When SrPd3Zn9 [C2/m] is calculated with r2SCAN, the Sr 4d projected DOS at the Fermi level (states/eV per Sr atom) is 0.75, the Pd 4d projected DOS at the Fermi level (states/eV per Pd atom) is 0.20 and the Zn 3d projected DOS at the Fermi level (states/eV per Zn atom) is 0.008.
We ran HSE06 on Na2BaNiH8 [P-3m1] and found that its calculated VBM–CBM gap is 1.70 eV.